| compound | space group | case | theory | WF [eV] |
|---|---|---|---|---|
| ScTe3 | Cmcm | sheet, 1 layer | HSE06+D3(BJ) | 4.78 |
| BaLa2Se3 | P-3m1 | (10-10) surface, 7.5 Å film | r2SCAN+rVV10 | 3.34 |
| monoclinic InPt2Sr2(010) surface | C2/c | 11.9 Å film | vdW-DF2 | 2.53 |
| tetragonal Ag2YBa(110) surface | P4/mmm | 8.0 Å film | DFT (PBEsol) | 2.72 |
| trigonal Ga3ZnY2(11-20) surface | P3m1 | 6.5 Å film | DFT (PBEsol) | 4.11 |
| orthorhombic NiScMg(001) surface | Cmcm | 7.5 Å film | mBEEF | 3.62 |
| rhombohedral GaFe6(0001) surface | R-3m | 17.1 Å film | r2SCAN meta-GGA | 3.75 |
| tetragonal OsBeSi(110) surface | I4mm | 10.5 Å film | TPSS | 4.53 |